{"formula": "ordered Ta0.5Nb0.5N", "sg": "#44", "xc": "r2SCAN", "volume per atom [A^3/atom]": 10.8}
{"formula": "Rb5RhSO2", "sg": "#123", "xc": "r2SCAN", "volume per atom [A^3/atom]": 31.6}